PET-OMat-S (machine-learned potential) predicts that rhombohedral CuPdSi3Ge in R3m, No. 160 (remark: doubtful: the cell and its end members may not have kept one structure) has a ΔE_mix vs. R-3m PdCuSi4 and R-3m PdCuGe4 of 19.80 meV/atom.